According to PBE+D3, a Sn dopant on an In site (SnIn) in InBP₂ in P4̄m2 (substitution level 1/8) has a substitution energy of 1.10 eV. According to DFT (r2SCAN), a Ba dopant on a Sr site (BaSr) in orthorhombic CuSrO₂ (substitution level 1/8) (remark: doubtful: it includes the strain energy of another functional's geometry) has a substitution energy of 0.46 eV. At the MACE-MPA-0 (machine-learned potential) level, a Si dopant on a Ga site (SiGa) in ZnGaInO₄ in R3m (substitution level 1/4) shows a substitution energy of -1.40 eV. According to DFT-PBE, a Sn dopant on a Mg site (SnMg) in Mg₂Pt in Fm3̄m (substitution level 1/16) (remark: doubtful) has a substitution energy of 0.03 eV. At the DFT (r2SCAN) level, a S dopant on a P site (SP) in GaInPAs in R3m (substitution level 1/7) (remark: doubtful) shows a substitution energy of 0.27 eV. At the PET-OMAD-S (machine-learned potential) level, an As dopant on a S site (AsS) (next to 1 Nb and 2 Ta) in a sheet of ordered Ta₀.₇₅Nb₀.₂₅S₂ (substitution level 1/24) shows a substitution energy of 2.15 eV. At the DFT-PBE level, an In dopant on a Hg site (InHg) in ZnHg₂Te₃ in C2 (substitution level 1/8) shows a substitution energy of 0.18 eV. At the r²SCAN+rVV10 level, Ag substituting for Hg (site 1 of 2) in CdHg4Te5 in F222 (1 in 12) (remark: doubtful: it includes the strain energy of another functional's geometry) shows a substitution energy of 0.57 eV. At the SevenNet-0 (machine-learned potential) level, a Ga dopant on a Ni site (GaNi) in Cu₄NiCo in R3̄m (substitution level 1/4) (remark: doubtful: it relaxed to a cell whose proportions differ from the given one's by over 8%) shows a substitution energy of -0.45 eV. At the PET-OMAD-S (machine-learned potential) level, a Sb dopant on a Zr site (SbZr) in TiZrHfSe₆ in P3m1 (substitution level 1/4) (remark: doubtful: it includes the strain energy of another functional's geometry) shows a substitution energy of 3.99 eV. According to DFT (r2SCAN), Mn substituting for Cd (next to 3 S and 1 Te) in Cd2STe in P3m1 (under +3% of biaxial strain in the (0001) plane (on the ordered crystal's own axes), 1 in 18) (remark: doubtful: it includes the strain energy of another functional's geometry) has a substitution energy of -0.24 eV. At the rVV10 level, substitutional Ag (AgCu) in Cu in Fm3̄m (substitution level 1/27) (remark: doubtful: it includes the strain energy of another functional's geometry) shows a substitution energy of 0.57 eV. At the DFT-PBE level, As substituting for S in zinc-blende ZnS in F-43m (1 in 16) (remark: doubtful: it includes the strain energy of another functional's geometry) shows a substitution energy of 2.55 eV. At the DFT (LDA) level, an Y dopant on a Zr site (YZr) in ZrO₂ in Ccce (1-in-8 doping, with +2% equibiaxial strain parallel to (110)) (remark: doubtful: it includes the strain energy of another functional's geometry) shows a substitution energy of 1.98 eV. According to r²SCAN+D3(BJ), an O dopant on a N site (ON) (next to 3 Si and 1 Zn) in ZnSiN₂ in P3m1 (substitution level 1/18) (remark: doubtful: it includes the strain energy of another functional's geometry) has a substitution energy of 0.67 eV. At the DFT-PBE level, Ag substituting for Ca (4-fold site) in Ca2Sn in Pnma (1 in 16) shows a substitution energy of 0.82 eV.